Calculated properties

We ran scalar-relativistic LDA on an isolated neutral V–Ni atom pair (lowest electronic state found, relative to the separate atoms) (remark: not checked against measurements) and found that its pair interaction energy at an interatomic distance of 0.2 Å is 11708.4 eV, its pair interaction energy at an interatomic distance of 0.25 Å is 7098.3 eV, its pair interaction energy at an interatomic distance of 0.3 Å is 4553.4 eV, its pair interaction energy at an interatomic distance of 0.35 Å is 3083.2 eV, its pair interaction energy at an interatomic distance of 0.4 Å is 2185.7 eV and its pair interaction energy at an interatomic distance of 0.45 Å is 1566.6 eV.
When the reaction Si(CH3)(N(C(CH3)(NCH3))(CH3))* → SiN(C(CH3)(NCH3))(CH3)* + CH3* on Ir(111) is calculated with harmonic transition-state theory on r2SCAN+rVV10//rev-vdW-DF2 (remark: the same calculation in rev-vdW-DF2 missed its lab check on barriers), the log10 of the forward rate constant in s⁻¹ at 200 °C is -3.8, the log10 of the forward rate constant in s⁻¹ at 300 °C is -0.8, the log10 of the forward rate constant in s⁻¹ at 400 °C is 1.3 and the log₁₀(k_−1/s⁻¹), reverse step, per site with θ = 1 for each reacting adsorbate, T = 300 °C is 4.3.
When the aqueous oxidation of the Si-H bond of Si(SiH3)(CH3)(OH)-H (a cluster model of silicon with carbon) by H2O2 (3 further explicit waters, etchant at 1 mol/L, multistep oxidation) is calculated with ωB97M-V/SMD//B3LYP-D4 (remark: this method missed its lab check), the Gibbs free energy of the reactant complex relative to the separated reactants at 25 °C is 24.7 kJ/mol, the ΔG of the adduct intermediate with respect to the separate reactants at 25 °C is 93.6 kJ/mol, the Gibbs free energy of TS2 (H–O formation, Si–H and O–O cleavage, H transfer) relative to the separated reactants at 25 °C is 121.1 kJ/mol and the ΔG(separated reactants → product complex) at 25 °C is -427.5 kJ/mol.
When an isolated neutral Nb–Os atom pair (lowest electronic state found, relative to the separate atoms) is calculated with scalar-relativistic r2SCAN (remark: not checked against measurements), the pair interaction energy at an interatomic distance of 0.8 Å is 635.7 eV, the pair interaction energy at an interatomic distance of 0.9 Å is 375.4 eV and the pair interaction energy at an interatomic distance of 1 Å is 222.6 eV.
We ran DFT (LDA) on h-BN-like Al0.75Sc0.25N with 8.33% Ga substitution on the cation sublattice, layers constrained to be planar (clamped to the wurtzite phase's (0001) plane at +3% biaxial strain, one quasi-random Al32Sc12Ga4N48 cell) (remark: not checked against measurements) and found that its energy relative to the wurtzite film is 88.1 meV per formula unit.
When an H atom (neighbours Zn at 1.61 Å (which has 3 O), In at 2.09 Å (5 O); nearest O at 2.46 and 2.65 Å) at interstitial H (charge -1; as H on metal; nearest metals Zn at 1.6 Å, In at 2.1 Å, Ga at 2.7 Å, Zn at 2.8 Å and In at 3.2 Å) in amorphous oxide with a metal composition of In:Ga:Zn = 2:1:1 is calculated with LAK on r2SCAN geometries (remark: such values missed their lab check, which had only other elements; a learned potential made the glass; usually not the lowest form at this charge), the ²H quadrupole coupling C_Q (eQV_zz/h) is 0.064 MHz and the quadrupolar asymmetry is 0.22.
We ran rev-vdW-DF2 on r2SCAN+rVV10 geometries on one He atom in a-ZrSiO4 (at one cell's lowest site, centred 2.71 Å from the nearest atom of the undisturbed glass, closest contact He to O 2.72 Å) (remark: not checked against measurements; a learned potential made the glass) and found that its E(host + dissolved gas) − E(host) − E(free gas) is 0.05 eV.
We ran r2SCAN+rVV10 on the reaction Si-CH3 + HF → Si-F + CH4 of one molecule with one Si-CH3 bond in organosilica glass (SiCOH) with equimolar CH3 and Si (model composition Si22C22O33H66) (at one 1.85 Å bond picked for a low product, with the attacked Si bonded to 3 O and 1 C, and the leaving C to 3 H and 1 Si at angles of 110°, 110° and 113° to the bond, before the molecule comes) (remark: the glass is a bond-switching model) and found that its net atomic charge on the attacked Si (Bader) is 3.15 e and its atoms-in-molecules (AIM) net charge of the leaving carbon is -0.75 e.
We ran r2SCAN with HSE06 band edges on a silver interstitial defect (Ag_{i}) in tetragonal zirconium dioxide (remark: a lower state may be missing; less sure for a partly filled d or f shell; the host's gap may be too narrow) and found that its (+/-) defect level above the top of the valence band is 5.05 eV and its (+/-) defect level below the bottom of the conduction band is 0.66 eV.
We ran HSE06-D3(BJ)//r2SCAN+rVV10 on butanethiol adsorbed on (-111) facet of monoclinic HfO2 bearing 2.3 terminal and 6.9 bridging chlorine atoms per square nanometer (1.31 nm² cell) (remark: not checked against measurements; includes the strain of a crowded layer) and found that its molecular adsorption energy (negative if bound) is -0.65 eV.
When a boron substitutional adjacent to an iron interstitial defect (B_{Si}–Fe_{i}) in diamond cubic silicon in Fd-3m (charge 0, spin 3/2, about C3v symmetry, nucleus: Si with 4 Si at 2.36 to 2.39 Å and 1 Fe at 2.81 Å, 2.81 Å from the atom with the most spin, mean of 3 alike) is calculated with PBEsol on HSE06 geometries, the integrated spin magnetization in the atom's Voronoi volume is 0.003 electrons.
When the reaction Sc* + 3 F* + 3 SiCl4(g) → Sc vacancy + ScCl3(g) + 3 SiFCl3(g) at a top Sc atom (originally bonded to 5 F) on ScF3(100) at its fivefold site (1.62 nm² cell) is calculated with ωB97M-V//r2SCAN+rVV10 (remark: r2SCAN+rVV10 missed its lab check on which materials etch; the vacancy's form may be peculiar to r2SCAN+rVV10), the overall reaction energy per removed atom is 4.30 eV.
When an isolated neutral Fe–Lu atom pair (lowest electronic state found, spin-unrestricted) is calculated with scalar-relativistic r2SCAN (remark: spin-contaminated, so the true ground state's may differ), the excess of α over β electrons at an interatomic distance of 1.8 Å is 1 and the excess of α over β electrons at an interatomic distance of 2 Å is 1.
When gaseous MoH3 (name: molybdenum trihydride) is calculated with r2SCAN-D4//ωB97X-D3(BJ) (remark: not checked against measurements), the vertical ionisation energy (VIE) is 8.95 eV, the adiabatic IP (cation undergoes rearrangement) is 7.73 eV, the vertical EA is 0.50 eV, the adiabatic electron affinity (AEA) is 1.07 eV and the vertical detachment energy (VDE) of the anion is 1.81 eV.
We ran B2GP-PLYP-D3(BJ)//ωB97X-D3(BJ) on the gas-phase dissociation FeH2(CO)2 → FeH(CO)2 + H (remark: not checked against measurements; a ground state's spin is unsure; spin-contaminated) and found that its bond cleavage energy at 0 K is 2.73 eV.
We ran r2SCAN-D4/SMD//B3LYP-D4 with no outer waters on the aqueous conversion of [WO(OH)5]²⁻ (octahedral, doublet) to [WO2(OH)3]²⁻ (trigonal bipyramidal, doublet) (balanced by liquid water) (remark: not checked against measurements) and found that its standard Gibbs free energy change at 25 °C is 13.3 kJ/mol.
We ran scalar-relativistic LDA on an isolated pair of neutral Mn and Xe atoms (lowest electronic state found, relative to the separate atoms) (remark: not checked against measurements) and found that its pair interaction energy at an interatomic distance of 2.2 Å is 1.429 eV, its pair interaction energy at an interatomic distance of 2.4 Å is 0.668 eV, its pair interaction energy at an interatomic distance of 2.6 Å is 0.319 eV, its pair interaction energy at an interatomic distance of 2.8 Å is 0.142 eV, its pair interaction energy at an interatomic distance of 3 Å is 0.042 eV and its pair interaction energy at an interatomic distance of 3.25 Å is -0.026 eV.
When the etch reaction ZnO(s) + 2 HCOOH(g) → Zn(HCOO)2(g) + H2O(g) of bulk solid phase of ZnO in P63mc is calculated with HSE06-D3(BJ)//r2SCAN+rVV10 (remark: only r2SCAN+rVV10 has a lab check's verdict), the overall reaction energy per removed atom is 0.93 eV.
We ran r2SCAN+rVV10 on a single W adatom on the Cu(100) surface whose outermost layer is one-quarter Al (remark: functionals disagree on its spin; the added element's arrangement is assumed) and found that its shortest adatom–Cu bond length at the saddle point of the hop with the lowest activation energy is 2.41 Å, its vertical distance above the clean surface's outermost atom at the saddle of the minimum-barrier hop is 1.92 Å, its Bader charge in the transition state (TS) of the easiest hop is -0.25 e and its absolute value of the Hirshfeld-projected spin moment on the adatom, easiest-hop TS is 3.87 μ_B.
We ran r2SCAN+rVV10 on an isolated slab with 8 metal-atom layers built from bulk P42/nmc Hf0.5Zr0.5O2 in the (110) orientation (indexed on a 3.6 × 3.6 × 5.2 Å cell, Hf and Zr in alternate planes, with 2 H2O taken up on each face per 26 Å² cell) (remark: not checked against measurements) and found that its energy of the uncleaved crystal above the bulk monoclinic phase (space group P21/c) is 94.9 meV per cation.
When the gas-phase dissociative ionization e⁻ + Mo(PhEt)(CO)2 → Mo(PhEt)(CO)⁺ + CO + 2 e⁻ (PhEt: ethylbenzene) is calculated with PBE0-D3(BJ)//ωB97X-D3(BJ) (remark: not checked against measurements), the Eth (thermochemical, 0 K) is 8.45 eV.
We ran PBE0-D3(BJ) on the gas-phase reaction Co(MeCp)2 + H2O → Co(MeCp)(OH) + MeCpH (remark: not checked against measurements; a ground state's spin is unsure) and found that its enthalpy change of the reaction at 298 K is 95.0 kJ/mol and its ΔS_rxn at 298 K and 1 bar is 70 J/(mol K).
We ran HSE06 (partly with r2SCAN force constants) + T-matrix and Boltzmann transport on substitutional arsenic on the aluminum site (AsAl) in corundum (aluminum oxide) (neutral, 1e20 defects/cm³, averaged over directions) (remark: the same calculation in r2SCAN missed its lab check) and found that its lattice thermal conductivity at 300 K with defect scattering from the mass difference only is 32.1 W/(m K) and its phonon thermal conductivity at 300 K with defect-induced force-constant changes but no mass difference is 31.5 W/(m K).
When the reaction H2O + SiH2(SiH3)2 → SiH(OH)(SiH3)2 + H2 in aqueous solution (undissociated molecules at 1 mol/L in pure water, no explicit solvent) is calculated with LC-ωPBE-D3(BJ)/SMD//B3LYP-D4 (remark: checked against only a few measurements), the free-energy change ΔG from reactants to products at 25 °C is -37.4 kJ/mol.
When the reaction Ru(acac)3(g) + 3/2 CH3CH(CH3)OH(g) → Ru(s) + 3/2 CH3C(CH3)O(g) + 6 C2H4(g) + 3 CO2(g) (acac: acetylacetonate) is calculated with r2SCAN+rVV10//rev-vdW-DF2 (remark: this method missed its lab check, putting depositions too far uphill), the electronic reaction energy ΔEr is 5.04 eV, the Gibbs free energy change at 200 °C for gaseous reactants and products each at 1 bar is -1.65 eV, the Gibbs free energy change at 300 °C for gaseous reactants and products each at 1 bar is -2.90 eV and the Gibbs free energy change at 400 °C for gaseous reactants and products each at 1 bar is -4.14 eV.
When the fcc Ir(111) / Ti-terminated C49 TiSi2(010) junction (listed from the bottom up, matched at 12:6 surface cells, strained by up to 2.1%, each crystal's close-packed rows turned from the last one's by 14°) is calculated with DFT-r2SCAN (remark: this method missed its lab check; an idealized interface), the work of adhesion between lower Ir and upper TiSi2 is 4.24 J m-2.
We ran r2SCAN+rVV10 on the reaction CoCl2(CO)* → CoCl2(CO)(g) at the added Co atom (originally bonded to 3 Co) on Co(0001) with one atom added on the surface (1.31 nm² cell) (remark: not checked against measurements; a state may be metastable; another spin state is close in energy) and found that its energy change on desorption of the etch product is 4.26 eV.
We ran PBEsol ΔSCF on r2SCAN geometries on substitutional aluminum on the gallium site adjacent to a gallium interstitial (Al_{Ga}–Ga_{i}) in beta-gallium(III) oxide (charge +1, on the Ga site with 4 O at 1.84 to 1.87 Å, atom: Al with 4 O at 1.72 to 1.83 Å and 1 Ga at 2.60 Å, part of the defect) (remark: such values missed their lab check, which had only other elements) and found that its Al 2p core-level binding energy shift relative to substitutional Al on the Ga site in charge state 0 is 0.09 eV.
We ran ωB97M-V//ωB97X-D3(BJ) on the gas-phase ligand exchange Pt(MeCp)(CH3)3 + SiH2I2 → Pt(MeCp)(CH3)2I + SiH2ICH3 (remark: not checked against measurements; part of the path wasn't followed, so the barrier may be higher) and found that its activation enthalpy ΔH‡ at 298 K for the singlet pathway from isolated reactants is 141.2 kJ/mol.
When the gas-phase dissociative electron attachment e⁻ + MoCl3(NEt2) → MoCl3 + NEt2⁻ is calculated with B2GP-PLYP-D3(BJ)//ωB97X-D3(BJ) (remark: not checked against measurements), the Eth (thermochemical, 0 K) is 2.50 eV.
We ran LAK on r2SCAN geometries on an O atom (neighbours Ga at 1.86 Å (which has 3 O), Zn at 1.94 Å (4 O), Zn at 1.95 Å (4 O); 3.47 Å from the defect) at an O vacancy holding one H (charge 0; as H on metal; the missing O was bonded to 1 Ga and 2 Zn; nearest metals Zn at 1.4 Å, Zn at 2.0 Å, Ga at 2.6 Å, Ga at 3.2 Å and Zn at 3.5 Å) in Ga-Zn-O in the amorphous phase (Ga:Zn at. ratio 1:2) (remark: not checked against measurements; a learned potential made the glass; this form is never the stable one in HSE06) and found that its ¹⁷O a_iso is -50.6 MHz, its principal ¹⁷O hyperfine coupling constant of smallest magnitude is -35.4 MHz, its principal value of A(¹⁷O) with the second-largest magnitude is -36.3 MHz and its largest-magnitude principal component of the oxygen-17 hyperfine interaction is -80.1 MHz.
We ran PBEsol with a finer k-mesh on r2SCAN+rVV10 geometries on an orthorhombic (Pca2_1) Hf0.5Zr0.5O2(001) ferroelectric capacitor with Mo(110) electrodes at zero bias (8 cation planes thick, ordered alloy, bcc Mo strained to fit the film, abrupt single-domain model, polarization counted from cubic fluorite, with 1 O added for each outermost cation at its top interface, at the top electrode) (remark: the same calculation in r2SCAN+rVV10 missed its lab check; includes any change in the interface's bonding) and found that its ΔΦB for electrons (P away from electrode − P toward electrode) is 0.27 eV.